Calculated properties

Within r2SCAN+rVV10, BaCaPb (Pnma) is found to have a rigidity modulus of 19 GPa and a Young's modulus (Y) of 47 GPa.
Within r2SCAN+rVV10, SrMg(BF4)F3 (P21/m) is found to have a net spin moment of 0.00 μB/atom.
Within r2SCAN, Ba$_2$NiUO$_6$ (Fm$\bar{3}$m) is found to have an E$_{form}$ of -2.95 eV per atom.
Ag$_5$Fe$_3$Al$_2$Se$_{10}$ (Pm) was studied in r2SCAN, where its volume equals 24.3 Å^3/atom.
Cd$_2$CoO$_4$ (Imma) was studied in r2SCAN+U, where its volume equals 12.3 Å^3/atom.
vacancy-ordered double perovskite Cs2SnBr6 (Fm-3m) was studied in r2SCAN+rVV10, where its volume equals 34.9 Å^3/atom.
Mn$_3$GaAs (P4/nmm) (transition: Néel) was studied in PBE force theorem, where its Curie–Weiss temperature from the magnetic force theorem equals -819 K.
Rb₂NaRhF₆ (Fm3̄m, No. 225) was studied in PBE, where its E$_{form}$ equals -2.38 eV per atom.
SrCa$_3$S$_4$ (Pm$\bar{3}$m) was studied in HSEsol, where its calculated minimum vertical gap between the valence and conduction bands equals 3.24 eV, its crystallographic density D$_x$ equals 2.95 g/cc and its decomposition energy ΔE$_d$ (compound minus competing phases) equals 24 meV/atom.
Within r2SCAN, MgAuIn (P4$_2$/mmc) is found to have a net spin moment of 0.00 μB/atom.
beryllium arsenide (P4$_2$/nmc) was studied in r2SCAN+rVV10, where its crystallographic density D$_x$ equals 3.99 g/cc and its E$_{coh}$ equals 3.73 eV per atom.
Na(HF)$_2$F·H$_2$O (Cc) was studied in DD-r2SCANH, where its DD-r²SCANH E$_g$(min. direct) − E$_g$(fundamental) equals 0.00 eV.
Within r2SCANh, zinc thioaluminate (R$\bar{3}$m) is found to have a net spin moment of 0.00 μB/atom.
Within PBEsol+DMFT at 600 K, paramagnetic, YFeI (P$\bar{3}$m1) (double counting: following, kelvin: 600) is found to have a DMFT gap in the paramagnetic phase of 0.0 eV, a m*/m$_{DFT}$ from DMFT of 1.9, a DMFT Sommerfeld coefficient per mole of formula units of 14.1 mJ/(mol K²), a largest long-lived local moment along one axis in paramagnetic DMFT of 0.7 Bohr magnetons and a maximum DMFT instantaneous local moment √⟨m_z²⟩ of 1.92 Bohr magnetons.
Within HSE06 with spin-orbit coupling, K$_3$LuBr$_6$ (R$\bar{3}$c) is found to have a bandgap calculated using HSE06 with SOC of 5.76 eV, a VBM spin splitting (HSE06) of 0.000 meV, a HSE06 valence-band-edge Rashba constant of 0.00 eV Å, a CB-edge spin splitting Δ$_c$ from HSE06 of 0.000 meV, a Rashba parameter at the conduction band minimum (HSE06) of 0.00 eV Å and a valley splitting energy at the top of the valence band with the HSE06 hybrid functional of 0.000 meV.
Li$_3$ScO$_3$ (R$\bar{3}$c) was studied in r2SCAN, where its net spin moment equals 0.00 μB/atom.